Simulation summary

clean Ta(110) surface, Pt atom (in C8H13Pt; bonded to 3 C, and to 4 Ta of the surface) of reacted Pt(MeCp)Me3 (split into C8H13Pt (on Ta) and CH3 (on Ta)), surface coverage 0.81 nm⁻²; r2SCAN ΔSCF on r2SCAN+rVV10 geometries (remark: not checked against measurements; other products may be lower; less sure for a transition metal in a compound); core-level Pt 4f7/2 binding-energy shift (relative to Pt bonded to 8 C in gaseous Pt(MeCp)Me3, after adding the adsorbate-free surface's work function): -1.64 eV; initial-state part of the Pt 4f7/2 shift (relative to Pt bonded to 8 C in gaseous Pt(MeCp)Me3, after adding the adsorbate-free surface's work function): 1.13 eV; final-state (screening) part of the Pt 4f7/2 shift (relative to Pt bonded to 8 C in gaseous Pt(MeCp)Me3, after adding the adsorbate-free surface's work function): -2.77 eV
clean Al(111) surface, surface Al atom (bonded to 9 Al, and to Pt of the adsorbate; level with the adsorbate-free surface's top heavy atom) beside reacted Pt(MeCp)Me3 (split into C3H9Pt (on Al) and C6H7 (on Al)), surface coverage 0.91 nm⁻²; r2SCAN on r2SCAN+rVV10 geometries (remark: other products may be lower); ground-state q_Bader(Al): 0.65 e; Q_Bader of Al (final state, incl. core-hole charge): -1.01 e
thermal atomic layer deposition of rhodium from [Rh(C₂H₄)₂(acac)] and CH₃CH₂OH on the Rh(111) surface, doses: 10 Pa for 2 s then 100 Pa for 10 s, with 5 s purges, acac: acetylacetonate; a mean-field microkinetic model on optB88-vdW//rev-vdW-DF2 (worse than guessing on published processes) (remark: this model missed its lab check; the model has no sink for the precursor's carbon, so any that stays limits growth; saturation is unsure, as dense layers rebuild the surface; no growth of Rh, with solid C favoured; that may be false, as this functional puts deposition too far uphill); net growth per cycle of rhodium at a deposition temperature of 100 °C: 0.00 atoms/nm²
chlorinated α-Al₂O₃ (0001) surface with 5.1 terminal Cl and 5.1 bridging OH groups per square nanometre, reaction O-H* + Ta(NMe2)5 → O-Ta(NMe2)4* + HNMe2 (first ligand exchange), periodic surface cell, 1.37 nm²; rev-vdW-DF2//r2SCAN+rVV10 (remark: r2SCAN+rVV10 missed its lab check on barriers; a higher saddle may lie on the way); energy barrier measured from an intermediate: 4.09 eV; saddle-point energy relative to the separated reactants: 1.63 eV; reverse activation barrier with an intermediate as starting state: 3.16 eV
amorphous Ga-Zn oxide (Ga:Zn = 2:1), O atom (bonded to 2 Ga and 1 Zn; 3.35 Å from the defect) at interstitial H (charge +1; as a hydroxyl; nearest metals Ga at 2.5 Å, Ga at 2.6 Å, Ga at 2.7 Å, Zn at 2.9 Å and Ga at 2.9 Å); r2SCAN meta-GGA (remark: not checked against measurements; a learned potential made the glass; includes a lasting rearrangement of the glass; without the cell's charged background, about 0.2 eV higher per unit of positive charge; with the core hole its sign may differ); O 1s XPS binding energy shift (initial-state approximation) referenced to the mean of all O sites in the defect-free film: 0.04 eV; O 1s binding energy shift in the initial-state approximation, relative to the same atom without the defect: 0.25 eV
β-Si₃N₄(101̄0) with surface densities of 4.5 nm⁻² for NH₂ and 4.5 nm⁻² for NH, band of the N-H stretch of hydrogen-bonded NH2 bonded to Hf and Si (one mode per cell) at the reacting site after the step N-H* + HfCl4 → N-HfCl3* + HCl, supercell cross-section 1.3 nm²; GGA-PBEsol (remark: not checked against measurements; the product may have lower forms; rough, from few k-points); per-cell infrared absorption intensity summed over x and y in the surface plane: 2000 km/mol
α-cristobalite SiO2(101) with 4.9 NH2 per nm², etch step (*O)Si(OH)3 + H2O(g) → *OH + Si(OH)4(g) (H2O breaking the last Si-O back bond; once the site has reacted with 2 H2O), 1.63 nm² cell; HSE06-D3(BJ)//r2SCAN+rVV10 (remark: r2SCAN+rVV10 missed its lab check on barriers; a lower path may exist; the surface is metastable, as it has a lower form); E_act (adsorbed reactants → TS): 1.78 eV; relative TS energy (separated reactants = 0): 1.12 eV; reverse barrier height measured from the adsorbed product state: 1.74 eV
polar orthorhombic (Pca21) HfO2 with Mg on 6.25% of the cation sites and compensating vacancies on 3.12% of the O sites, clamped to the polar phase's (111) plane at +2% biaxial strain, in its own lowest orientation, one quasi-random Hf30Mg2O62 cell; r2SCAN+rVV10 (remark: not checked against measurements); energy difference from the polar Pca2_1 film, E − E_film(Pca2_1): -0.1 meV per formula unit